{"compound": "bare monoclinic HfO2(001)", "system": "ordered monolayer of the phosphonic acid C2H7O3P (R-PO(OH)2 → RPO3H* + H*, R = ethyl, H* on a surface anion)", "method": "optB88-vdW on rev-vdW-DF2 geometries", "remark": "not checked against measurements; a small difference, which magnifies errors; at one density or more, protons moved, so the layer isn't quite the equation's product; at one density or more, includes a rearrangement of the surface", "reaction energy per added molecule (on going from 2.53 to 3.79 per nm², negative if favourable) [eV]": -3.0}
{"compound": "OH-terminated amorphous Ta₂O₅ (4.7 OH nm⁻²)", "system": "inhibitor layer of aniline (bound by aniline + OH* → C6H6N* + H2O), 1.27 nm² periodic slab model", "method": "rev-vdW-DF2//r2SCAN+rVV10", "remark": "r2SCAN+rVV10 missed its lab check on layers' densities and losses; one patch of a glass that a learned potential made; the slab has a lower form", "reaction energy per added molecule (from 0 to 0.8 per nm²) [eV]": 0.13, "reaction energy per added molecule (from 0.8 to 1.6 per nm²) [eV]": 0.12, "reaction energy per added molecule (from 1.6 to 2.4 per nm²) [eV]": 0.07, "reaction energy per added molecule (from 2.4 to 3.1 per nm²) [eV]": 0.08}
{"compound": "amorphous Al2O3 with 7.2 OH per nm²", "system": "inhibitor layer of butyltrihydroxysilane (bound by Si(nBu)(OH)3 + OH* → SiC4H11O3* + H2O), 1.11 nm² cell", "method": "rev-vdW-DF2//r2SCAN+rVV10", "remark": "r2SCAN+rVV10 missed its lab check on layers' densities and losses; one patch of a glass that a learned potential made; sensitive to the site; the slab has a lower form", "reaction energy per added molecule (from 0 to 0.9 per nm²) [eV]": -1.31, "reaction energy per added molecule (from 0.9 to 1.8 per nm²) [eV]": -0.91, "reaction energy per added molecule (from 1.8 to 2.7 per nm²) [eV]": -0.93, "reaction energy per added molecule (from 2.7 to 3.6 per nm²) [eV]": -0.89, "reaction energy per added molecule (from 3.6 to 4.5 per nm²) [eV]": 0.15}
{"compound": "clean Mo(110)", "system": "inhibitor layer of 1,3-diisopropylimidazol-2-ylidene (bound by IiPr → C9H15N2* + ½ H2), 1.54 nm² periodic slab model", "method": "rev-vdW-DF2//r2SCAN+rVV10", "remark": "r2SCAN+rVV10 missed its lab check on layers' densities and losses; its electronic state is in doubt", "reaction energy per added molecule (from 2 to 2.6 per nm²) [eV]": 1.11}
{"compound": "bare monoclinic ZrO₂(1̄11) substrate", "system": "ordered monolayer of the carboxylic acid C7H6O2 (R-COOH → RCOO* + H*, R = phenyl, H* on a surface anion)", "method": "r2SCAN+rVV10 on rev-vdW-DF2 geometries", "remark": "not checked against measurements; a small difference, which magnifies errors", "reaction energy per added molecule (on going from 2.25 to 4.51 per nm², negative if favourable) [eV]": -2.0}
{"compound": "a-Si₃N₄ slab terminated by NH₂ (4.3 nm⁻²) and NH (4.3 nm⁻²)", "system": "inhibitor layer of dichlorodimethylsilane (bound by SiMe2Cl2 + H* → SiC2H6Cl* + HCl), 1.16 nm² periodic slab model", "method": "optB88-vdW//r2SCAN+rVV10", "remark": "r2SCAN+rVV10 missed its lab check on layers' densities and losses; one patch of a glass that a learned potential made; the slab has a lower form", "reaction energy per added molecule (from 0 to 0.9 per nm²) [eV]": -0.33, "reaction energy per added molecule (from 0.9 to 1.7 per nm²) [eV]": -0.14, "reaction energy per added molecule (from 1.7 to 2.6 per nm²) [eV]": 0.11, "reaction energy per added molecule (from 2.6 to 3.4 per nm²) [eV]": 0.73}
{"compound": "clean Au(111)", "system": "ordered monolayer of the carboxylic acid C5H10O2 (R-COOH → RCOO* + ½ H2, R = butyl)", "method": "rev-vdW-DF2", "remark": "not checked against measurements; without the herringbone reconstruction; a small difference, which magnifies errors", "reaction energy per added molecule (on going from 3.92 to 4.58 per nm², negative if favourable) [eV]": 0.3, "reaction energy per added molecule (on going from 4.58 to 5.49 per nm², negative if favourable) [eV]": -0.3}
{"compound": "bare monoclinic WO₃(001) substrate", "system": "ordered monolayer of the thiol C10H5F17S (R-SH → RS* + H*, R = 1H,1H,2H,2H-perfluorodecyl, H* on a surface anion)", "method": "optB88-vdW on rev-vdW-DF2 geometries", "remark": "not checked against measurements; a small difference, which magnifies errors; at one density or more, protons moved, so the layer isn't quite the equation's product", "reaction energy per added molecule (on going from 1.84 to 3.69 per nm², negative if favourable) [eV]": -2.2}
{"compound": "bare wurtzite ZnO(10-10)", "system": "ordered monolayer of the phosphonic acid C12H27O3P (R-PO(OH)2 → RPO3H* + H*, R = dodecyl, H* on a surface anion)", "method": "r2SCAN+rVV10 on rev-vdW-DF2 geometries", "remark": "not checked against measurements; a small difference, which magnifies errors; at one density or more, a proton has passed between the heads, so the equation gives their average form; at one density or more, protons moved, so the layer isn't quite the equation's product", "reaction energy per added molecule (on going from 2.98 to 3.98 per nm², negative if favourable) [eV]": -3.3}
{"compound": "clean Ru(0001)", "system": "inhibitor layer of butanal (bound by butanal → C4H7O* + ½ H2), 1.57 nm² periodic slab model", "method": "r2SCAN+rVV10", "remark": "this method missed its lab check on layers' densities and losses", "reaction energy per added molecule (from 0 to 0.6 per nm²) [eV]": -1.62, "reaction energy per added molecule (from 0.6 to 1.3 per nm²) [eV]": -1.58, "reaction energy per added molecule (from 1.3 to 1.9 per nm²) [eV]": -1.64, "reaction energy per added molecule (from 1.9 to 2.5 per nm²) [eV]": -1.56, "reaction energy per added molecule (from 2.5 to 3.2 per nm²) [eV]": -1.10, "reaction energy per added molecule (from 3.2 to 3.8 per nm²) [eV]": -1.18}
{"compound": "bare TiSi₂ (C54) (001)", "system": "inhibitor layer of butylphosphonic acid (bound by BuPO3H2 → PC4H10O3* + H*), 1.57 nm² periodic slab model", "method": "rev-vdW-DF2//r2SCAN+rVV10", "remark": "r2SCAN+rVV10 missed its lab check on layers' densities and losses; sensitive to the site; the slab has a lower form", "reaction energy per added molecule (from 0 to 0.6 per nm²) [eV]": -3.34, "reaction energy per added molecule (from 0.6 to 1.3 per nm²) [eV]": -3.40, "reaction energy per added molecule (from 1.3 to 1.9 per nm²) [eV]": -2.80, "reaction energy per added molecule (from 1.9 to 2.6 per nm²) [eV]": -2.88, "reaction energy per added molecule (from 2.6 to 3.2 per nm²) [eV]": -2.72, "reaction energy per added molecule (from 3.2 to 3.8 per nm²) [eV]": -2.20}
{"compound": "clean Cu(111)", "system": "inhibitor layer of p-toluidine (bound by toluidine → C7H8N* + ½ H2), 1.48 nm² periodic slab model", "method": "r2SCAN+rVV10", "remark": "this method missed its lab check on layers' densities and losses", "reaction energy per added molecule (from 0 to 0.7 per nm²) [eV]": -0.64, "reaction energy per added molecule (from 0.7 to 1.3 per nm²) [eV]": -0.56, "reaction energy per added molecule (from 1.3 to 2 per nm²) [eV]": -0.51, "reaction energy per added molecule (from 2 to 2.7 per nm²) [eV]": -0.37, "reaction energy per added molecule (from 2.7 to 3.4 per nm²) [eV]": -0.59, "reaction energy per added molecule (from 3.4 to 4 per nm²) [eV]": -0.50}
{"compound": "amorphous Si₂N₂O functionalized with NH₂ at 1.7/nm², OH at 3.4/nm² and NH at 3.4/nm²", "system": "inhibitor layer of (dimethylamino)trimethylsilane (bound by SiMe3(NMe2) + H* → SiC3H9* + C2H7N), 1.18 nm² periodic slab model", "method": "ωB97M-V//r2SCAN+rVV10", "remark": "r2SCAN+rVV10 missed its lab check on layers' densities and losses; one patch of a glass that a learned potential made; the slab has a lower form", "reaction energy per added molecule (from 0 to 0.8 per nm²) [eV]": -1.03, "reaction energy per added molecule (from 0.8 to 1.7 per nm²) [eV]": -0.90, "reaction energy per added molecule (from 1.7 to 2.5 per nm²) [eV]": -0.56, "reaction energy per added molecule (from 2.5 to 3.4 per nm²) [eV]": -0.03}
{"compound": "clean TiN(100)", "system": "inhibitor layer of acetylacetone (enol) (bound by Hacac → C5H7O2* + ½ H2), 1.78 nm² periodic slab model", "method": "rev-vdW-DF2//r2SCAN+rVV10", "remark": "r2SCAN+rVV10 missed its lab check on layers' densities and losses; its electronic state is in doubt", "reaction energy per added molecule (from 3.4 to 3.9 per nm²) [eV]": 0.22}
{"compound": "amorphous SiO2 with 4.1 OH per nm²", "system": "inhibitor layer of pyridine (bound by pyridine → pyridine*), 1.45 nm² cell", "method": "HSE06-D3(BJ)//r2SCAN+rVV10", "remark": "r2SCAN+rVV10 missed its lab check on layers' densities and losses; one more molecule would fit; one patch of a glass that a learned potential made; the slab has a lower form; this layer may not form", "reaction energy per added molecule (from 1.4 to 2.1 per nm²) [eV]": -0.77, "reaction energy per added molecule (from 2.1 to 2.8 per nm²) [eV]": -0.69}
{"compound": "adsorbate-free anatase TiO₂(101)", "system": "ordered monolayer of the carboxylic acid C12H24O2 (R-COOH → RCOO* + H*, R = undecyl, H* on a surface anion)", "method": "BEEF-vdW on rev-vdW-DF2 geometries", "remark": "not checked against measurements; a small difference, which magnifies errors", "reaction energy per added molecule (on going from 2.58 to 3.45 per nm², negative if favourable) [eV]": -1.7, "reaction energy per added molecule (on going from 3.45 to 5.17 per nm², negative if favourable) [eV]": -0.9}
{"compound": "clean W(110)", "system": "ordered monolayer of the thiol C11H24OS (R-SH → RS* + ½ H2, R = 11-hydroxyundecyl)", "method": "rev-vdW-DF2", "remark": "not checked against measurements; a small difference, which magnifies errors", "reaction energy per added molecule (on going from 3.54 to 4.04 per nm², negative if favourable) [eV]": -2.8, "reaction energy per added molecule (on going from 4.04 to 4.72 per nm², negative if favourable) [eV]": -3.2}
{"compound": "clean Cu₂O(111) surface", "system": "ordered monolayer of the carboxylic acid C3H6O2 (R-COOH → RCOO* + H*, R = ethyl, H* on a surface anion)", "method": "r2SCAN+rVV10 on rev-vdW-DF2 geometries", "remark": "not checked against measurements; a non-stoichiometric surface may be more stable; a small difference, which magnifies errors; at one density or more, not every molecule is bonded to the surface; at one density or more, protons moved, so the layer isn't quite the equation's product; at one density or more, includes a rearrangement of the surface", "reaction energy per added molecule (on going from 3.23 to 4.84 per nm², negative if favourable) [eV]": -1.0}
{"compound": "clean Pt(111)", "system": "inhibitor layer of trimethoxy(propyl)silane (bound by Si(nPr)(OMe)3 → SiC6H15O3* + ½ H2), 1.67 nm² periodic slab model", "method": "RPBE//r2SCAN+rVV10", "remark": "r2SCAN+rVV10 missed its lab check on layers' densities and losses", "reaction energy per added molecule (from 0 to 0.6 per nm²) [eV]": 1.37, "reaction energy per added molecule (from 0.6 to 1.2 per nm²) [eV]": 1.44, "reaction energy per added molecule (from 1.2 to 1.8 per nm²) [eV]": 1.94, "reaction energy per added molecule (from 1.8 to 2.4 per nm²) [eV]": 3.38}
{"compound": "clean Co(0001)", "system": "ordered monolayer of the phosphonic acid C6H7O3P (R-PO(OH)2 → RPO3* + H2, R = phenyl)", "method": "rev-vdW-DF2", "remark": "not checked against measurements; a small difference, which magnifies errors", "reaction energy per added molecule (on going from 3.17 to 3.81 per nm², negative if favourable) [eV]": -1.9, "reaction energy per added molecule (on going from 3.81 to 4.76 per nm², negative if favourable) [eV]": -2.9}
{"compound": "Si(100)-(2×1):H with one H per dimer atom", "system": "inhibitor layer of acetic acid (bound by AcOH + H* → C2H3O2* + H2), 1.18 nm² periodic slab model", "method": "r2SCAN+rVV10", "remark": "this method missed its lab check on layers' densities and losses; this layer may not form", "reaction energy per added molecule (from 0 to 0.8 per nm²) [eV]": -0.71, "reaction energy per added molecule (from 0.8 to 1.7 per nm²) [eV]": -0.77, "reaction energy per added molecule (from 1.7 to 2.5 per nm²) [eV]": -0.76, "reaction energy per added molecule (from 2.5 to 3.4 per nm²) [eV]": -0.83, "reaction energy per added molecule (from 3.4 to 4.2 per nm²) [eV]": -0.71, "reaction energy per added molecule (from 4.2 to 5.1 per nm²) [eV]": -0.75}